Calculated properties

dissociative electron capture by gaseous WO(NH2)2 to form the WO(NH2)⁻ anion and neutral NH2 by PBE0-D3(BJ)//ωB97X-D3(BJ) (remark: not checked against measurements; a ground state's spin is unsure) → thermochemical threshold energy at 0 K 3.35 eV
Cu(111) (clean surface), tetrakis(dimethylamido)hafnium adsorbed on a full inhibitor layer of pivalic acid (bound by tBuCOOH → C5H9O2* + ½ H2; 3.4 per nm²), less one molecule per cell,, 1.48 nm² cell by rev-vdW-DF2//r2SCAN+rVV10 (remark: not checked against measurements; the inhibitors move aside, over an unknown barrier) → molecular adsorption energy (negative if bound) -0.92 eV
diamond-cubic Ge (Fd-3m), vacancy of Ge, at the measured lattice, charge -1, spin 1/2, about Cs symmetry, nucleus: Ge with 3 Ge at 2.49 Å, with the most spin by PBEsol on HSE06 geometries (remark: probably depends on the cell's size; sensitive to the k-mesh) → net spin on the atom (in its Voronoi cell) 0.171 electrons
diamond cubic silicon (Fd-3m, no. 227), Al–vacancy pair (Al_Si–V_Si), charge -1, spin 1, about D3d symmetry by r2SCAN on HSE06 geometries (remark: the ground state is unsure) → net spin on all the Al atoms 0.01 electrons, net spin on all the Si atoms 1.99 electrons
a regular Si-Si bond with added H and OH near the interface of SiO2 on Si(001) (model 2), 1.9 Å into the Si from interface 1 by DFT-HSE06 (remark: one site in one model; a lower structure may be missing; not checked against measurements) → binding energy (positive if bound) relative to a free H atom and a free OH radical (charge 0 before and after) 5.87 eV, binding energy (positive if bound) relative to a free H atom and a free OH radical (Fermi level at the VBM of Si) 5.87 eV, binding energy (positive if bound) relative to a free H atom and a free OH radical (Fermi level at mid-gap of Si) 5.87 eV, binding energy (positive if bound) relative to a free H atom and a free OH radical (Fermi level at the CBM of Si) 5.87 eV
F in the Σ5 (001) twist grain boundary of FCC Ir, one solute atom per 0.74 nm² by DFT-r2SCAN (remark: not checked against measurements) → free-surface segregation energy from a substitutional site in bulk Ir (negative if bound) (solute at its most stable site on either fracture surface) -4.68 eV
single Co adatom on the Mo(110) surface alloy with 25 at.% Al in the outermost layer by r2SCAN+rVV10 (remark: this method missed its lab check on metal adatoms; functionals disagree on its spin; the added element's arrangement is assumed) → adsorption energy from the free atom (negative if bound) -4.106 eV
hydrogenated amorphous SiC with 42 atomic percent hydrogen (simulated as Si40C44H60), reaction Si-CH3 + HCl → Si-Cl + CH4 of one molecule with one Si-CH3 bond, at one 1.87 Å bond picked for a low transition state, with the attacked Si bonded to 1 H and 3 C, and the leaving C to 3 H and 1 Si at angles of 107°, 112° and 114° to the bond by r2SCAN+rVV10 (remark: barely checked against measurements; the glass is a bond-switching model; probably about 0.2 eV too low, to judge by coupled cluster on molecules) → transition-state energy (relative to the free gas and the empty glass) 0.90 eV, activation barrier (from the molecule's lowest state beside the bond) 0.97 eV